Calculated properties

PBE gives a 2D form of Sn2Si4As3P3 a mean nearest-neighbour (NN) spacing of 2.378 Å, a thickness between the outermost atoms of 5.028 Å, an a-axis length of 3.739 Å, a lattice constant b of 22.18 Å and a mean Sn-site bond distance (CN = 4) of 2.570 Å.
r²SCAN gives ordered Ge0.875Si0.125 (Cmm2) ((001) plane strained biaxially by +2%, remaining dimensions unchanged) a mean nearest-neighbour (NN) spacing of 2.446 Å, a shortest Ge–neighbor distance in the first coordination shell of 2.414 Å and a longest center-to-vertex distance in the Ge coordination polyhedron of 2.518 Å.
PBEsol predicts that ZrNbC2 (R-3m) (fixed TiNbC2 cell) has a mean nearest-neighbour (NN) spacing of 2.172 Å and a mean Zr-site bond distance (CN = 6) of 2.219 Å.
PBEsol gives a 2D form of SnSSe (in-plane strain: +1.2%, biaxial) a mean nearest-neighbour (NN) spacing of 2.638 Å, a thickness between the outermost atoms of 3.031 Å, a shortest Sn–neighbor distance in the first coordination shell of 2.609 Å and a longest center-to-vertex distance in the Sn coordination polyhedron of 2.697 Å.
PBEsol gives WP (P-6m2) ((0001) plane strained biaxially by +3%, remaining dimensions unchanged) a mean nearest-neighbour (NN) spacing of 2.490 Å, a shortest P–neighbor distance in the first coordination shell of 2.490 Å and a longest center-to-vertex distance in the P coordination polyhedron of 2.490 Å.
rev-vdW-DF2 gives AlBN2 (P-6m2) (fixed FeBN2 cell) a mean nearest-neighbour (NN) spacing of 1.630 Å and a mean Al-site bond distance (CN = 3) of 1.630 Å.
PBE+D3(BJ) predicts that PrBiSe2Cl2 (P4mm) (fixed PrBiTe2Cl2 cell) has a mean nearest-neighbour (NN) spacing of 2.819 Å and a mean first-shell distance ⟨R⟩ for the Se site of 3.114 Å.
PBEsol predicts that Cu2NiSn (Pmmn) ((001) plane strained biaxially by +4.5%, remaining dimensions unchanged) has a mean nearest-neighbour (NN) spacing of 2.651 Å, a shortest Ni–neighbor distance in the first coordination shell of 2.647 Å and a longest center-to-vertex distance in the Ni coordination polyhedron of 2.811 Å.